Computed values

## polar orthorhombic (Pca21) ZrO2 with Ce on 12.5% of the cation sites, uniform switching through the tetragonal structure, (001) film, ε_biax = +2%, one quasirandom Zr28Ce4O64 cell
DFT-r2SCAN results
remark: not checked against measurements
E_reversed − E_initial (dopants fixed in place): 2.4 meV per formula unit
½ΔP on switching, c-axis component: 37.3 μC/cm2

## o-HfO2 (Pca2_1) anion-codoped with N (3.12% of the anion sites) and H (3.12% of the anion sites), zero stress, Hf32O60N2H2 supercell, homogeneous switching with the polar and spacer layers exchanging roles
DFT-r2SCAN results
remark: not checked against measurements
E_reversed − E_initial (dopants fixed in place): 38.3 meV per formula unit
½ΔP on switching, c-axis component: 50.5 μC/cm2